Task: estimate the HSE06-D3(BJ)//r2SCAN+rVV10 result for the etch step (*Ge)2GeCl2 → the surface without it + GeCl2(g) (GeCl2 leaving; once the site has reacted with 1 HCl) on Ge(100)-(2×1) surface with every surface dimer terminated by one Cl per atom (periodic surface cell, 1.28 nm² in area) (remark: r2SCAN+rVV10 missed its lab check on barriers; a lower path may exist; includes the strain of a crowded layer).
Answer: barrier height 1.59 eV, reverse barrier from an intermediate 0.73 eV and overall barrier including desorption (largest rise from any state to a later one) 2.12 eV

Task: estimate the ωB97M-V//r2SCAN+rVV10 result for the reaction Si2H6(g) + H* → SiH3* + SiH4(g) (exchange with a surface group; the molecule's Si atom gives one of its own H atoms to the leaving group, and takes the surface's) at a surface Si atom on H-passivated Si(001)-(2×1) with +1.5% biaxial in-plane strain (slab model with a 2.44 nm² lateral cell) (remark: not checked against measurements).
Answer: transition-state energy relative to the adsorbed state 1.93 eV, TS energy vs. separated reactants 1.42 eV, reverse barrier from an intermediate 1.96 eV and overall energy barrier including desorption (largest rise from any state to a later one) 1.93 eV

Q: What does rev-vdW-DF2//r2SCAN+rVV10 give for the reaction Ru(chd)(CO)3 → Ru(chd)(CO)2* + CO (Ru(chd)(CO)3 = tricarbonyl(1,3-cyclohexadiene)ruthenium) on methylated amorphous SiO2 with 2.8 Si-CH3/nm² and 1.4 OH/nm² (model of SiOCH) (1.45 nm² of surface per supercell) (remark: r2SCAN+rVV10 missed its lab check on barriers; one patch of a glass that a learned potential made; the slab may have a lower form)?
A: The ΔE‡ (from the adsorbed state) is 1.54 eV and the apparent activation energy relative to the separated reactants is 0.95 eV.

Task: estimate the rev-vdW-DF2//r2SCAN+rVV10 result for the reaction N-H* + Sn(NMe2)4 → N-Sn(NMe2)3* + HNMe2 (first ligand exchange) on AlN(10-10) with full NH2 coverage of the surface Al sites and full H coverage of the surface N sites (one per site) (slab model with a 0.93 nm² lateral cell) (remark: r2SCAN+rVV10 missed its lab check on barriers; a higher saddle may lie on the way; a lower path may exist; crowded by its periodic images).
Answer: transition-state energy relative to the adsorbed state 1.02 eV, TS energy vs. separated reactants 0.28 eV, Eb,rev referenced to the adsorbed products 0.54 eV and overall energy barrier including desorption (largest rise from any state to a later one) 1.02 eV

Q: What does optB88-vdW//r2SCAN+rVV10 give for the reaction N-H* + SiH3Cl → N-SiH2Cl* + H2 on amorphous Si3N4, surface groups: 4.3 NH2/nm² + 4.3 NH/nm² (1.16 nm² of surface per supercell) (remark: r2SCAN+rVV10 missed its lab check on barriers; its edge-sharing tetrahedra may be unusually reactive; one patch of a glass that a learned potential made; other bonds change too; the slab has a lower form)?
A: The ΔE‡ (from the adsorbed state) is 1.59 eV and the apparent activation energy relative to the separated reactants is 0.70 eV.

Q: What does HSE06-D3(BJ)//r2SCAN+rVV10 give for the ligand transfer F* + Si(CH3)3(NMe2) → NMe2* + SiF(CH3)3, which hands NMe2 to a top In atom (originally bonded to 3 O and 3 F) on fluorinated bixbyite In2O3(111), with 3.4 F per nm² (1.78 nm² cell) (remark: r2SCAN+rVV10 missed its lab check on barriers; a higher saddle may lie on the way; the barrier may be largely the molecule's release from another site)?
A: The ΔE‡ relative to the adsorbed state is 1.76 eV, the ETS relative to the separated reactants is 0.75 eV and the reverse barrier height referenced to the adsorbed products is 0.63 eV.

Q: What does rev-vdW-DF2//r2SCAN+rVV10 give for the etch step *AlH + *H → AlH2(g) (the Al is an adatom, and takes H from the terrace) on Al(111) with a terrace H density of 0.9 per nm² (periodic surface cell, 1.10 nm² in area) (remark: not checked against measurements; the saddle may be that of another motion)?
A: The energy barrier from the start of the reaction path is 0.10 eV and the reverse barrier height referenced to the adsorbed products is 0.53 eV.

Q: What does rev-vdW-DF2//r2SCAN+rVV10 give for the reaction GeH4(g) → GeH3* + H* (dissociative adsorption) at two bonded surface atoms (bare Ge and bare Ge) on otherwise H-saturated Si(110) (slab model with a 1.25 nm² lateral cell) (remark: r2SCAN+rVV10 missed its lab check on barriers)?
A: The transition-state energy relative to the adsorbed state is 0.83 eV, the TS energy vs. separated reactants is 0.53 eV, the ΔE‡_rev is 2.08 eV and the energetic span of the reaction path (largest rise from any state to a later one) is 0.83 eV.

Task: estimate the rev-vdW-DF2//r2SCAN+rVV10 result for the etch step *CuCl + *Cl → CuCl2(g) (the Cu is an adatom, and takes Cl from the terrace) on Cu(100) with a terrace Cl density of 3.9 per nm² (periodic surface cell, 1.01 nm² in area) (remark: not checked against measurements; a higher saddle may lie on the way).
Answer: barrier height 0.16 eV and reverse barrier height referenced to the adsorbed products 0.29 eV

Task: estimate the RPBE//r2SCAN+rVV10 result for the reaction F* + H* → HF(g) (recombinative desorption) at an atom of a step's edge and the lower terrace's nearest (Si-F and C-H) on bilayer-stepped 4H-SiC(000-1), otherwise H-saturated (slab model with a 2.62 nm² lateral cell) (remark: r2SCAN+rVV10 missed its lab check on barriers; a state with two lone dangling bonds may have a lower, spin-polarized form; the saddle may be that of another motion).
Answer: forward activation energy 4.53 eV, Eb,rev referenced to the adsorbed products 0.03 eV and overall energy barrier including desorption (largest rise from any state to a later one) 4.53 eV

Q: What does rev-vdW-DF2//r2SCAN+rVV10 give for the reaction O-H* + butanal → O-(butanal·H)* on hydroxylated (-111) surface of monoclinic ZrO2, with 4.5 bridging OH groups per nm² (1.33 nm² of surface per supercell) (remark: r2SCAN+rVV10 missed its lab check on barriers; includes a rearrangement of the surface)?
A: The ΔE‡ (from the adsorbed state) is 0.64 eV.

Task: estimate the HSE06-D3(BJ)//r2SCAN+rVV10 result for the reaction PH3(g) + H* → PH2* + H2(g) (exchange with a surface group; the molecule's H atom bonds to the surface group's H atom, and the rest of the molecule stays on the surface) at a surface P atom on H-terminated In0.5Ga0.5P(001)-(2×2) (one H atom per surface dimer, 1.28 nm² supercell) (remark: not checked against measurements; one random arrangement of the alloy).
Answer: transition-state energy relative to the adsorbed state 1.80 eV, TS energy vs. separated reactants 1.32 eV, Eb,rev referenced to the adsorbed products 0.87 eV and overall energy barrier including desorption (largest rise from any state to a later one) 1.80 eV

Q: What does HSE06-D3(BJ)//r2SCAN+rVV10 give for the reaction Zn(CH3)2(g) + H* → ZnCH3* + CH4(g) (exchange with a surface group; the molecule's C atom bonds to the surface group's H atom, and the rest of the molecule stays on the surface) at a surface P atom on H-terminated GaP(001)-(2×2) (one H atom per surface dimer, 1.18 nm² supercell) (remark: not checked against measurements)?
A: The transition-state energy relative to the adsorbed state is 0.98 eV, the TS energy vs. separated reactants is 0.35 eV, the Eb,rev referenced to the adsorbed products is 1.80 eV and the overall energy barrier including desorption (largest rise from any state to a later one) is 0.98 eV.

Task: estimate the rev-vdW-DF2//r2SCAN+rVV10 result for the reaction F* + H* → HF (ligand's removal by adsorbed hydrogen; following HF → F* + H*) on clean Rh(111) (slab model with a 0.99 nm² lateral cell) (remark: not checked against measurements; its electronic state is in doubt; r2SCAN+rVV10's magnetism here may be an artefact).
Answer: forward activation energy 0.76 eV and Eb,rev referenced to the adsorbed products 0.55 eV

Task: estimate the HSE06-D3(BJ)//r2SCAN+rVV10 result for the etch step *Al + *OH + HF(g) + H2O(g) → *Al-F + H2O(g) + H2O(g) (HF turning OH into H2O, with H2O as the proton's relay) on amorphous Al2O3 slab with an areal density of 7.2 OH per nm² (periodic surface cell, 1.11 nm² in area) (remark: not checked against measurements; a lower path may exist; one patch of a glass that a learned potential made; the surface is metastable, as it has a lower form).
Answer: ΔE‡ relative to the adsorbed state 0.48 eV, ETS relative to the separated reactants -1.02 eV and reverse barrier height referenced to the adsorbed products 0.45 eV

Q: What does HSE06-D3(BJ)//r2SCAN+rVV10 give for the reaction OH* + toluidine → C7H8N* + H2O (toluidine = p-toluidine) on amorphous HfO2 with 6.7 OH per nm² (1.19 nm² cell) (remark: r2SCAN+rVV10 missed its lab check on barriers; one patch of a glass that a learned potential made)?
A: The ΔE‡ (from the adsorbed state) is 1.14 eV and the apparent activation energy relative to the separated reactants is -0.56 eV.

Task: estimate the PBE0-D3(BJ) on r2SCAN+rVV10 geometries result for the reaction Ta-O + NH3 → Ta-NH2 + H-O of one molecule with one Ta-O bond in a-Ta2O5 (bond with min. ETS among those tested) (remark: barely checked against measurements; a learned potential made the glass; probably about 0.2 eV too low, to judge by coupled cluster on molecules; the search is unsure in glasses with a metal; the attacked bond doesn't fully break; a higher saddle may lie on the way).
Answer: Ea (from the molecule's lowest state next to the bond) 0.82 eV

Q: What does rev-vdW-DF2 on r2SCAN+rVV10 geometries give for the reaction Si-C + CH3OH → Si-OCH3 + H-C of one molecule with one Si-C bond in hydrogenated amorphous silicon carbonitride (SiCN:H) with 39% H (modelled as Si36N22C28H54) (at the bond with the lowest transition state found) (remark: barely checked against measurements; the glass is a bond-switching model; probably about 0.2 eV too low, to judge by coupled cluster on molecules)?
A: The Ea (from the molecule's lowest state next to the bond) is 1.00 eV.

Task: estimate the optB88-vdW//r2SCAN+rVV10 result for the reaction [C4H9S]* + W(CO)6 → [C4H9S]W(CO)5* + CO at a full inhibitor layer of butanethiol (bound by BuSH → C4H9S* + ½ H2; 5.6 per nm²), less one molecule per cell, on clean (100)-oriented TiN surface (1.78 nm² of surface per supercell) (remark: not checked against measurements; a higher saddle may lie on the way; a structure isn't fully relaxed; an unconfirmed saddle; the reference layer relaxed to a lower form).
Answer: ΔE‡ (from the adsorbed state) 3.07 eV